Computed values

Ga4TeS3Se2 (Cm); revTPSS (remark: doubtful: it includes the strain energy of another functional's geometry); enthalpy of mixing ΔH_mix from the I41md end members Ga2S2Se and Ga2Te2Se 3.549 meV atom⁻¹